Simulation summary

1. MnFePtNi (Pmmm, orthorhombic), -1.5% biaxial strain in the (010) plane: DFT (PBEsol) (remark: not the ground state) lattice constant a 3.566 Å, lattice constant b 3.685 Å, lattice constant c 3.621 Å, density 12.72 g/cm³, mean distance to the nearest neighbour 2.541 Å, shortest distance from Pt to its first shell of neighbours 2.541 Å
2. VTiCN (P4/mmm, tetragonal): GFN1-xTB (tight binding) bulk modulus 236 GPa
3. In3AlAs4 (R3m), -1.6% biaxial strain in the (0001) plane: PET-MAD-S 1.6 (machine-learned potential) energy relative to the unstrained cell 5.280 meV/atom, mean in-plane stress, positive in tension -2.032 GPa
4. ordered W$_{0.5}$Mo$_{0.5}$Se$_{1.5}$Te$_{0.5}$ (P3m1, trigonal): DFT-LDA theoretical band gap 0.60 eV
5. SiGe (Cm), +2% biaxial strain in the (001) plane: GFN1-xTB (tight binding) (remark: doubtful: the gap is so narrow that the bands may be inverted) hole mass (harmonic mean over directions) 0.186 m_e
6. Na$_{2}$LiSbO$_{4}$ (P$\bar{6}$m2, hexagonal), -1% biaxial strain in the (0001) plane: HSE03 theoretical band gap 0.00 eV
7. ordered Ba$_{0.5}$Sr$_{0.5}$O (R$\bar{3}$m, rhombohedral), +1.5% shear strain between [0001] and [11-20]: rigid-ion Morse (force field) lowest optical phonon at the zone centre (negative if imaginary) 102.1 cm⁻¹
8. AlNbO$_{4}$ (P2$_{1}$, monoclinic): WC theoretical band gap 2.56 eV
9. ordered Cd$_{0.5}$Zn$_{0.5}$Se$_{0.5}$Te$_{0.5}$ (Pmm2, orthorhombic): rSCAN theoretical band gap 1.19 eV
10. SnSi$_{2}$O$_{6}$ (C2/c, monoclinic), -1% biaxial strain in the (100) plane: DFT (PBEsol) energy relative to the unstrained cell 1.908 meV/atom, mean in-plane stress, positive in tension -2.189 GPa
11. WN (P6$_{3}$mc, hexagonal), +4.5% biaxial strain in the (0001) plane, other dimensions held: optB88-vdW density of states within about 0.2 eV of the Fermi level 0.778 states/eV per atom, mean Fermi velocity 3.426 10⁵ m/s
12. ordered SnSe$_{0.25}$Te$_{0.75}$ (P4/mmm, tetragonal): DFT (PBEsol) bulk modulus 49 GPa
13. Ti$_{2}$W$_{2}$Cu (Cm, monoclinic), -1% uniaxial strain along [010]: EAM (force field) (remark: doubtful: it relaxed to a cell whose proportions differ from the given one's by over 8%) energy relative to the unstrained cell 0.845 meV/atom, uniaxial stress, positive in tension -1.682 GPa
14. SnSi3O8 (Immm), +3% biaxial strain in the (010) plane, other dimensions held: hybrid DFT (HSE06) theoretical smallest direct gap 4.641 eV
15. ordered Hf$_{0.75}$Zr$_{0.25}$O$_{2}$ (P$\bar{4}$2m, tetragonal), -3% uniaxial strain along [001]: DFT (PBEsol) theoretical band gap 4.01 eV
16. Al$_{2}$Se$_{3}$ (Cc, monoclinic): DFT (r2SCAN) mean electron mass 0.22 electron masses
17. cubic perovskite NaNbO$_{3}$: DFT (PBE) energy of formation -2.53 eV per atom [observed: NaNbO3 (Pbcm): formation enthalpy -1315.9 kJ/mol, or -2.7277 eV/atom (298 K)]
18. NiTe (P6$_{3}$/mmc, hexagonal), on the lattice of TiTe: AM05 (remark: doubtful) density of states within about 0.2 eV of the Fermi level 1.040 states/eV per atom, mean Fermi velocity 3.389 10⁵ m/s
19. ordered Na$_{0.5}$Li$_{0.5}$NbO$_{3}$ (R3, rhombohedral): DFT-LDA volume 11.2 Å³ per atom
20. Fe3NiSi (P213), +2.4% biaxial strain in the (001) plane: SevenNet-l3i5 (machine-learned potential) energy relative to the unstrained cell 8.997 meV/atom, mean in-plane stress, positive in tension 5.205 GPa
21. Mg$_{4}$CdCoO$_{6}$ (P$\bar{3}$m1, trigonal): DFT (PBEsol) density 5.107 g/cm³, mean distance to the nearest neighbour 2.122 Å, lattice constant a 3.020 Å, lattice constant c 15.00 Å, mean distance from the Co site to its 6 nearest neighbours 2.131 Å
22. YScInN$_{3}$ (P3m1, trigonal), -1% uniaxial strain along [0001]: DFT (r2SCAN) mean electron mass 0.50 electron masses
23. CdSn$_{2}$O$_{3}$ (C2/m, monoclinic): DFT (r2SCAN) mean electron mass 0.44 electron masses
24. Mg$_{3}$Ru$_{2}$ (P4$_{1}$32, cubic): SCAN density of states within about 0.4 eV of the Fermi level 0.463 states/eV per atom